formula; space group; method; mean atomic volume [A^3/atom]
Ca₂CuWO₆; P1̄; r2SCANh; 12